Formula; Case; Method; Remark; ⁶⁷Zn quadrupolar coupling constant C_Q [MHz]
amorphous InGaZnO₄ (a-InGaZnO₄); "Zn atom (bonded to 4 O; 3.55 Å from the defect) at interstitial H (charge +1; as a hydroxyl; nearest metals Zn at 2.4 Å, Zn at 2.5 Å, Zn at 2.6 Å, In at 2.7 Å and Zn at 2.9 Å)"; HSE06 on r2SCAN geometries; "such values missed their lab check; a learned potential made the glass; includes a lasting rearrangement of the glass"; -11.1